First-principles data

Formula  Space group  Functional  Static k value
orthorhombic Cs2IrOCl5  Cmcm  r2SCAN+rVV10 and HSE06  6.0
NaAlTe2  I4/mcm  r2SCAN and r2SCAN+rVV10  14.4
TiTaO4  P21/c  r2SCAN+U and HSE06  64.1
MgO2  Pa-3  r²SCAN  6.3
tetragonal TmBi2O4I  P4/mmm  r²SCAN  24.0
spinel MgSc2Se4  Fd-3m  r²SCAN  14.6
rhombohedral CaRuF6  R-3  r2SCAN and HSE06  5.1
monoclinic Ca2CrTaO6  C2/m  r2SCAN+U and HSE06  23.4
monoclinic CaMg(TeO3)2  C2/c  r²SCAN  8.7
tetragonal KPdPS4  P42/mnm  r2SCAN and r2SCAN+rVV10  5.8
monoclinic CaV2O4  P21/c  r2SCAN+U and HSE06  14.1
orthorhombic Zn5Te4S  Imm2  r2SCAN and r2SCAN+rVV10  10.3